formula  symmetry  case  theory  remark  result
orthorhombic TiSi (titanium monosilicide)  Pnma, no. 62  migration of the B interstitial, at the highest-energy transition state for diffusion along [010], B coordinated by 2 Ti and 2 Si  r²SCAN  rough, from a coarse k-mesh  relaxation volume ΔV_rel 10.2 Å³
cubic Ir (iridium)  Fm-3m, no. 225  migration of the He interstitial, at the highest-energy saddle point for 3D diffusion, He coordinated by 2 Ir  r²SCAN  rough, from a coarse k-mesh  relaxation volume ΔV_rel 8.5 Å³
bixbyite indium oxide  -  Co substituting for In, lowest formation energy configuration for each q  r²SCAN  not checked against measurements  relaxation volume for q = -1, EF at the VBM -4.1 Å³; relaxation volume for q = -1, EF at the CBM -9.5 Å³
4H-silicon carbide  -  B–P complex (B_{Si}–P_{Si}), lowest formation energy configuration for each q  HSE06  not checked against measurements  relaxation volume ΔV_rel of the 0 charge state -9.1 Å³; dE_f/dε for biaxial strain in the (001) plane, tension positive, q = 0 243 meV/%; dE_f/dε for uniaxial stress ∥ [100] (ε > 0 in tension, q = 0, min. over orientations) 94 meV/%; maximum ∂E_form/∂ε over orientations, uniaxial tension along [100] with lateral relaxation, charge state 0 97 meV/%